First-principles data

When ordered Si$_{0.5}$Ge$_{2.5}$C$_{2}$ in Cm, #8 is calculated with MS2 (remark: doubtful: it includes the strain energy of another functional's geometry), the formation energy is 0.4 eV/atom.